First-principles data

Calculations on an antiparallel bilayer of Bi2Se3 in AbCaB BaCbA stacking (stacking notation starts at the bottom, capitals mark anions) with HSE06-D3(BJ) on r²SCAN+rVV10 geometries (remark: not checked against measurements; sensitive to the layer spacing, which this method didn't relax) yield an energy relative to AbCaB CbAcB stacking of 187.67 meV per unit cell.